First-principles data

Within DFT-r2SCAN, In₂TeMoO₈ (space group Cmmm) is found to have a lattice constant a of 6.680 Å, a lattice constant b of 6.868 Å, a lattice constant c of 6.430 Å, a density of 6.543 g/cm³ and a mean distance to the nearest neighbour of 1.998 Å.
PtSi4C4Sn (space group P3m1) (+0.5% biaxial strain in the (11-20) plane) was studied in PET-OMat-S (machine-learned potential), where its lowest optical phonon at the zone centre (negative if imaginary) equals 51.53 cm⁻¹.
Within DFT-PBEsol, HfPS (space group P4/nmm) is found to have a lowest optical phonon at the zone centre (negative if imaginary) of 74.96 cm⁻¹, a resistivity from phonons at 300 K (in the basal plane) of 20.48 μΩ cm, a resistivity from phonons at 300 K (along c) of 126.2 μΩ cm, an electron-phonon coupling constant λ of 0.586 and an electrons' mean free path at 300 K of 5.527 nm.
MgHf2N (space group C2/m) was studied in OFR2, where its density of states within about 0.4 eV of the Fermi level equals 0.517 states/eV per atom.